| Crystal | Space group | System | Functional | Result | experiment |
|---|---|---|---|---|---|
| rhombohedral MoNaO3 | R-3 | - | r2SCAN meta-GGA | ρ_calc 4.42 g/cm³; cohesive energy 5.12 eV/atom | - |
| cubic BeRu | Pm-3m | - | r2SCAN meta-GGA | ρ_calc 8.60 g/cm³; cohesive energy 5.20 eV/atom; density of states at the Fermi energy 0.89 per eV per atom | - |
| tetragonal BaCoIn4Mg | P4/mmm | - | r2SCAN meta-GGA | ρ_calc 6.26 g/cm³; formation energy ΔEcp relative to the most competing phases 273 meV atom⁻¹; cohesive energy 2.69 eV/atom | - |
| perovskite calcium ruthenium trioxide | - | - | r2SCAN meta-GGA | ρ_calc 5.54 g/cm³; cohesive energy 5.46 eV/atom; density of states at the Fermi energy 0.369 per eV per atom | - |
| hexagonal CN2Ni2O | P-6m2 | - | r²SCAN+rVV10 | ρ_calc 5.17 g/cm³; formation energy ΔEcp relative to the most competing phases 55 meV atom⁻¹; cohesive energy 5.36 eV/atom | - |
| tetragonal As2Cd2MnO2Sr2 | I4/mmm | - | r2SCAN meta-GGA | ρ_calc 6.06 g/cm³; formation energy ΔEcp relative to the most competing phases 53 meV atom⁻¹; cohesive energy 3.77 eV/atom | - |
| orthorhombic AgBaSmTe3 | Cmcm | NM calculation | DFT (PBE) | ρ_calc 6.41 g/cm³ | - |
| cubic MgO4Sc2 | Fd-3m | - | DFT (PBE) | ρ_calc 3.47 g/cm³; formation energy ΔEcp relative to the most competing phases 29 meV atom⁻¹; cohesive energy 6.45 eV/atom | - |
| hexagonal pentatantalum trisilicide | P6_3/mcm | - | r2SCAN meta-GGA | ρ_calc 12.90 g/cm³; formation energy ΔEcp relative to the most competing phases 122 meV atom⁻¹; cohesive energy 7.27 eV/atom; density of states at the Fermi energy 0.54 per eV per atom | density 13060 kg/m³ (hexagonal) |
| SrOsOF4 | C2/c | - | r2SCAN meta-GGA | ρ_calc 5.51 g/cm³; formation energy ΔEcp relative to the most competing phases 75 meV atom⁻¹; cohesive energy 4.98 eV/atom | - |
| orthorhombic KNiS3Ta | Cmcm | - | DFT (PBE) | ρ_calc 5.17 g/cm³; formation energy ΔEcp relative to the most competing phases 5 meV atom⁻¹; cohesive energy 4.82 eV/atom; density of states at the Fermi energy 0.29 per eV per atom | - |
| orthorhombic BiPmRh | Pnma | - | r2SCAN meta-GGA | ρ_calc 10.79 g/cm³; formation energy ΔEcp relative to the most competing phases -10 meV atom⁻¹; density of states at the Fermi energy 0.57 per eV per atom | - |
| Ra2Cu3O4Br2 | I4/mmm | - | rev-vdW-DF2 | ρ_calc 5.95 g/cm³; formation energy ΔEcp relative to the most competing phases 9 meV atom⁻¹; density of states at the Fermi energy 0.25 per eV per atom | - |
| mercury indium sulfide thiospinel | - | - | r²SCAN+rVV10 | ρ_calc 5.74 g/cm³; formation energy ΔEcp relative to the most competing phases -32 meV atom⁻¹; cohesive energy 3.27 eV/atom | density 5.79 g/cm³ (spinel) |
| rhombohedral MgO6Pb2Te | R3 | - | r2SCAN meta-GGA | ρ_calc 8.57 g/cm³; formation energy ΔEcp relative to the most competing phases 2 meV atom⁻¹; cohesive energy 4.28 eV/atom | - |
| tetragonal FeIr5MnZr | P4/mmm | - | r2SCAN meta-GGA | ρ_calc 16.65 g/cm³; formation energy ΔEcp relative to the most competing phases 69 meV atom⁻¹; cohesive energy 6.65 eV/atom; density of states at the Fermi energy 0.67 per eV per atom | - |
| cubic double perovskite CrO6Sr2Ta | - | - | r²SCAN+U | ρ_calc 6.81 g/cm³ | - |
| Cs2TlGaF6 | Fm-3m | - | r2SCAN meta-GGA | ρ_calc 5.65 g/cm³; formation energy ΔEcp relative to the most competing phases -20 meV atom⁻¹; cohesive energy 4.00 eV/atom | - |
| cubic Fe4HfTa | F-43m | - | r2SCAN meta-GGA | ρ_calc 11.59 g/cm³; formation energy ΔEcp relative to the most competing phases 11 meV atom⁻¹; cohesive energy 5.65 eV/atom; density of states at the Fermi energy 0.57 per eV per atom | - |
| tetragonal Al2Ba3La2O10 | I4/mmm | - | r2SCAN meta-GGA | ρ_calc 6.20 g/cm³; cohesive energy 6.03 eV/atom | - |
| monoclinic Co2Mg3Y4 | P2/m | - | r2SCAN meta-GGA | ρ_calc 4.15 g/cm³; formation energy ΔEcp relative to the most competing phases 10 meV atom⁻¹; cohesive energy 3.55 eV/atom; density of states at the Fermi energy 0.73 per eV per atom | - |
| Sr2NiIrO6 | P21/c | - | r²SCAN+U | ρ_calc 7.12 g/cm³; formation energy ΔEcp relative to the most competing phases -40 meV atom⁻¹ | - |
| LT-GePtTi | - | - | r2SCAN meta-GGA | ρ_calc 9.97 g/cm³; formation energy ΔEcp relative to the most competing phases -232 meV atom⁻¹; cohesive energy 5.72 eV/atom | - |
| monoclinic Br2IrTeTl | C2/m | - | r²SCAN+rVV10 | ρ_calc 8.26 g/cm³; cohesive energy 3.62 eV/atom | - |